compound & symmetry & theory & remark & result \\
\hline
pyrochlore Nb2Hg2O7 & - & HSE06 & - & HSE06 Fermi surface complexity factor for electrons 1; minimum eigenvalue of the electron effective mass tensor at the HSE06 level 0.30 m₀; HSE06 conduction-band effective mass in the heavy-mass direction 0.30 m₀; minimum vertical separation between the two lowest conduction bands near the CBM (HSE06) 2.43 eV; assured electron complexity factor (HSE06) 1; assured electron density-of-states effective mass (HSE06) 0.29 m₀ \\
BaSrInNbO6 & F-43m & HSE06 & - & HSE06 Fermi surface complexity factor for electrons 5.5; minimum eigenvalue of the electron effective mass tensor at the HSE06 level 2.69 m₀; HSE06 conduction-band effective mass in the heavy-mass direction 2.69 m₀; minimum vertical separation between the two lowest conduction bands near the CBM (HSE06) 0.00 eV; assured electron complexity factor (HSE06) 4.9; assured electron density-of-states effective mass (HSE06) 6.37 m₀ \\
GaHo3O6 & Cmc2_1 & HSE06 & without spin-orbit coupling & HSE06 Fermi surface complexity factor for electrons 1; minimum eigenvalue of the electron effective mass tensor at the HSE06 level 0.42 m₀; HSE06 conduction-band effective mass in the heavy-mass direction 0.45 m₀; minimum vertical separation between the two lowest conduction bands near the CBM (HSE06) 1.1 eV; assured electron complexity factor (HSE06) 1; assured electron density-of-states effective mass (HSE06) 0.43 m₀ \\
Ruddlesden–Popper Sn2Ba3O7 & - & HSE06 & - & HSE06 Fermi surface complexity factor for electrons 1; minimum eigenvalue of the electron effective mass tensor at the HSE06 level 0.32 m₀; HSE06 conduction-band effective mass in the heavy-mass direction 0.59 m₀; minimum vertical separation between the two lowest conduction bands near the CBM (HSE06) 1.83 eV; assured electron complexity factor (HSE06) 1; assured electron density-of-states effective mass (HSE06) 0.38 m₀ \\
Zr2SrBaO6 & P4/mmm & HSE06 & - & HSE06 Fermi surface complexity factor for electrons 2.2; minimum eigenvalue of the electron effective mass tensor at the HSE06 level 0.56 m₀; HSE06 conduction-band effective mass in the heavy-mass direction 0.60 m₀; minimum vertical separation between the two lowest conduction bands near the CBM (HSE06) 0.00 eV; assured electron complexity factor (HSE06) 2.2; assured electron density-of-states effective mass (HSE06) 0.98 m₀ \\
β-Si3N4 & - & HSE06 & - & HSE06 Fermi surface complexity factor for electrons 1.8; minimum eigenvalue of the electron effective mass tensor at the HSE06 level 0.21 m₀; HSE06 conduction-band effective mass in the heavy-mass direction 1.39 m₀; minimum vertical separation between the two lowest conduction bands near the CBM (HSE06) 0.36 eV; assured electron complexity factor (HSE06) 1.8; assured electron density-of-states effective mass (HSE06) 0.73 m₀ \\
scheelite-type WPbO4 & I4_1/a & HSE06 & - & HSE06 Fermi surface complexity factor for electrons 6.3; minimum eigenvalue of the electron effective mass tensor at the HSE06 level 0.80 m₀; HSE06 conduction-band effective mass in the heavy-mass direction 9.14 m₀; minimum vertical separation between the two lowest conduction bands near the CBM (HSE06) 0.35 eV; assured electron complexity factor (HSE06) 6.3; assured electron density-of-states effective mass (HSE06) 3.96 m₀ \\
PbSb2O6-type SrSb2O6 & P-31m & HSE06 & - & HSE06 Fermi surface complexity factor for electrons 1; minimum eigenvalue of the electron effective mass tensor at the HSE06 level 0.37 m₀; HSE06 conduction-band effective mass in the heavy-mass direction 0.56 m₀; assured electron complexity factor (HSE06) 1; assured electron density-of-states effective mass (HSE06) 0.42 m₀; minimum vertical separation between the two lowest conduction bands near the CBM (HSE06, up to 5 eV) 3.15 eV \\
SnHfO4 & Cmmm & HSE06 & - & HSE06 Fermi surface complexity factor for electrons 1; minimum eigenvalue of the electron effective mass tensor at the HSE06 level 0.33 m₀; HSE06 conduction-band effective mass in the heavy-mass direction 0.44 m₀; minimum vertical separation between the two lowest conduction bands near the CBM (HSE06) 2.06 eV; assured electron complexity factor (HSE06) 1; assured electron density-of-states effective mass (HSE06) 0.36 m₀ \\
AgAlO2 & P63/mmc & HSE06 & - & HSE06 Fermi surface complexity factor for electrons 1.3; minimum eigenvalue of the electron effective mass tensor at the HSE06 level 0.27 m₀; HSE06 conduction-band effective mass in the heavy-mass direction 1.06 m₀; minimum vertical separation between the two lowest conduction bands near the CBM (HSE06) 1.53 eV; assured electron complexity factor (HSE06) 1.3; assured electron density-of-states effective mass (HSE06) 0.65 m₀ \\
Zr2La2O7 pyrochlore & - & HSE06 & - & HSE06 Fermi surface complexity factor for electrons 0.9; minimum eigenvalue of the electron effective mass tensor at the HSE06 level 1.01 m₀; HSE06 conduction-band effective mass in the heavy-mass direction 1.01 m₀; minimum vertical separation between the two lowest conduction bands near the CBM (HSE06) 0.67 eV; assured electron complexity factor (HSE06) 0.9; assured electron density-of-states effective mass (HSE06) 0.91 m₀ \\
Zr6PrSb7O24 & P1 & HSE06 & without spin-orbit coupling & HSE06 Fermi surface complexity factor for electrons 1.4; minimum eigenvalue of the electron effective mass tensor at the HSE06 level 0.78 m₀; minimum vertical separation between the two lowest conduction bands near the CBM (HSE06) 0.33 eV; assured electron complexity factor (HSE06) 1.3; assured electron density-of-states effective mass (HSE06) 1.27 m₀; minimum vertical separation between the two lowest conduction bands near the CBM (HSE06, up to 5 eV) 0.33 eV \\
β-Y2Si2O7 & - & HSE06 & - & HSE06 Fermi surface complexity factor for electrons 1; minimum eigenvalue of the electron effective mass tensor at the HSE06 level 0.51 m₀; HSE06 conduction-band effective mass in the heavy-mass direction 0.59 m₀; minimum vertical separation between the two lowest conduction bands near the CBM (HSE06) 0.97 eV; assured electron complexity factor (HSE06) 1; assured electron density-of-states effective mass (HSE06) 0.54 m₀ \\
InLuO3 & P6_3cm & HSE06 & - & HSE06 Fermi surface complexity factor for electrons 1; minimum eigenvalue of the electron effective mass tensor at the HSE06 level 0.37 m₀; HSE06 conduction-band effective mass in the heavy-mass direction 0.38 m₀; minimum vertical separation between the two lowest conduction bands near the CBM (HSE06) 1.05 eV; assured electron complexity factor (HSE06) 1; assured electron density-of-states effective mass (HSE06) 0.36 m₀ \\
ZnBeO2 & I-42d & HSE06 & - & HSE06 Fermi surface complexity factor for electrons 1; minimum eigenvalue of the electron effective mass tensor at the HSE06 level 0.39 m₀; HSE06 conduction-band effective mass in the heavy-mass direction 0.42 m₀; minimum vertical separation between the two lowest conduction bands near the CBM (HSE06) 2.76 eV; assured electron complexity factor (HSE06) 1; assured electron density-of-states effective mass (HSE06) 0.39 m₀ \\
Ga(IO3)3 & P63 & HSE06 & - & HSE06 Fermi surface complexity factor for electrons 1.1; minimum eigenvalue of the electron effective mass tensor at the HSE06 level 1.02 m₀; HSE06 conduction-band effective mass in the heavy-mass direction 1.56 m₀; minimum vertical separation between the two lowest conduction bands near the CBM (HSE06) 0.13 eV; assured electron complexity factor (HSE06) 0.9; assured electron density-of-states effective mass (HSE06) 1.06 m₀ \\
ilmenite-type MgGeO3 & R-3 & HSE06 & - & HSE06 Fermi surface complexity factor for electrons 1; minimum eigenvalue of the electron effective mass tensor at the HSE06 level 0.34 m₀; HSE06 conduction-band effective mass in the heavy-mass direction 0.39 m₀; assured electron complexity factor (HSE06) 1; assured electron density-of-states effective mass (HSE06) 0.35 m₀; minimum vertical separation between the two lowest conduction bands near the CBM (HSE06, up to 5 eV) 3.11 eV \\
PbSb2O6-type CaSb2O6 & P-31m & HSE06 & - & HSE06 Fermi surface complexity factor for electrons 1; minimum eigenvalue of the electron effective mass tensor at the HSE06 level 0.37 m₀; HSE06 conduction-band effective mass in the heavy-mass direction 0.54 m₀; assured electron complexity factor (HSE06) 1; assured electron density-of-states effective mass (HSE06) 0.41 m₀; minimum vertical separation between the two lowest conduction bands near the CBM (HSE06, up to 5 eV) 3.11 eV \\
Be4TeO7 & F-43m & HSE06 & - & HSE06 Fermi surface complexity factor for electrons 1; minimum eigenvalue of the electron effective mass tensor at the HSE06 level 0.35 m₀; HSE06 conduction-band effective mass in the heavy-mass direction 0.35 m₀; assured electron complexity factor (HSE06) 1; assured electron density-of-states effective mass (HSE06) 0.34 m₀ \\
ZnBa3O4 & R-3c & HSE06 & - & HSE06 Fermi surface complexity factor for electrons 2.3; minimum eigenvalue of the electron effective mass tensor at the HSE06 level 0.78 m₀; HSE06 conduction-band effective mass in the heavy-mass direction 1.55 m₀; minimum vertical separation between the two lowest conduction bands near the CBM (HSE06) 0.61 eV; assured electron complexity factor (HSE06) 2.3; assured electron density-of-states effective mass (HSE06) 1.63 m₀ \\
ilmenite CdTiO3 & R-3 & HSE06 & - & HSE06 Fermi surface complexity factor for electrons 7.6; minimum eigenvalue of the electron effective mass tensor at the HSE06 level 0.92 m₀; HSE06 conduction-band effective mass in the heavy-mass direction 4.90 m₀; minimum vertical separation between the two lowest conduction bands near the CBM (HSE06) 0.58 eV; assured electron complexity factor (HSE06) 7.6; assured electron density-of-states effective mass (HSE06) 7.75 m₀ \\
SnTi3O8 & P2 & HSE06 & - & HSE06 Fermi surface complexity factor for electrons 1.2; minimum eigenvalue of the electron effective mass tensor at the HSE06 level 0.85 m₀; HSE06 conduction-band effective mass in the heavy-mass direction 3.33 m₀; minimum vertical separation between the two lowest conduction bands near the CBM (HSE06) 0.39 eV; assured electron complexity factor (HSE06) 1.2; assured electron density-of-states effective mass (HSE06) 1.64 m₀ \\
ULa6O12 & R-3 & HSE06 & - & HSE06 Fermi surface complexity factor for electrons 0.1; minimum vertical separation between the two lowest conduction bands near the CBM (HSE06) 0.65 eV; assured electron complexity factor (HSE06) 0.1; assured electron density-of-states effective mass (HSE06) 10.02 m₀; minimum vertical separation between the two lowest conduction bands near the CBM (HSE06, up to 5 eV) 0.65 eV \\
PaTlO3 & Pm-3m & HSE06 & - & HSE06 Fermi surface complexity factor for electrons 2.7; minimum eigenvalue of the electron effective mass tensor at the HSE06 level 1.46 m₀; HSE06 conduction-band effective mass in the heavy-mass direction 1.46 m₀; minimum vertical separation between the two lowest conduction bands near the CBM (HSE06) 0.31 eV; assured electron complexity factor (HSE06) 2.6; assured electron density-of-states effective mass (HSE06) 2.11 m₀ \\
Ga8O5(BO4)(BO3)3 & Cm & HSE06 & - & HSE06 Fermi surface complexity factor for electrons 1; minimum eigenvalue of the electron effective mass tensor at the HSE06 level 0.41 m₀; HSE06 conduction-band effective mass in the heavy-mass direction 0.47 m₀; minimum vertical separation between the two lowest conduction bands near the CBM (HSE06) 1.86 eV; assured electron complexity factor (HSE06) 1; assured electron density-of-states effective mass (HSE06) 0.43 m₀ \\
VScO4 & Cmcm & HSE06 & - & HSE06 Fermi surface complexity factor for electrons 1.1; minimum eigenvalue of the electron effective mass tensor at the HSE06 level 0.72 m₀; HSE06 conduction-band effective mass in the heavy-mass direction 2.18 m₀; minimum vertical separation between the two lowest conduction bands near the CBM (HSE06) 0.43 eV; assured electron complexity factor (HSE06) 1.1; assured electron density-of-states effective mass (HSE06) 1.19 m₀ \\
Cu2CaO4 & I4_1/a & HSE06 & - & HSE06 Fermi surface complexity factor for electrons 1; minimum eigenvalue of the electron effective mass tensor at the HSE06 level 1.80 m₀; HSE06 conduction-band effective mass in the heavy-mass direction 3.18 m₀; minimum vertical separation between the two lowest conduction bands near the CBM (HSE06) 0.80 eV; assured electron complexity factor (HSE06) 1; assured electron density-of-states effective mass (HSE06) 2.14 m₀ \\
orthorhombic TaAgO3 & Cmcm & HSE06 & - & HSE06 Fermi surface complexity factor for electrons 3; minimum eigenvalue of the electron effective mass tensor at the HSE06 level 0.34 m₀; HSE06 conduction-band effective mass in the heavy-mass direction 2.50 m₀; minimum vertical separation between the two lowest conduction bands near the CBM (HSE06) 0.01 eV; assured electron complexity factor (HSE06) 2.3; assured electron density-of-states effective mass (HSE06) 0.90 m₀ \\
GaY3O6 & Cmc2_1 & HSE06 & - & HSE06 Fermi surface complexity factor for electrons 1; minimum eigenvalue of the electron effective mass tensor at the HSE06 level 0.46 m₀; HSE06 conduction-band effective mass in the heavy-mass direction 0.49 m₀; minimum vertical separation between the two lowest conduction bands near the CBM (HSE06) 0.93 eV; assured electron complexity factor (HSE06) 1; assured electron density-of-states effective mass (HSE06) 0.47 m₀ \\
aluminate sodalite WAl6Sr4O16 & I-43m & HSE06 & - & HSE06 Fermi surface complexity factor for electrons 1; minimum eigenvalue of the electron effective mass tensor at the HSE06 level 0.57 m₀; HSE06 conduction-band effective mass in the heavy-mass direction 0.57 m₀; minimum vertical separation between the two lowest conduction bands near the CBM (HSE06) 0.65 eV; assured electron complexity factor (HSE06) 1; assured electron density-of-states effective mass (HSE06) 0.56 m₀ \\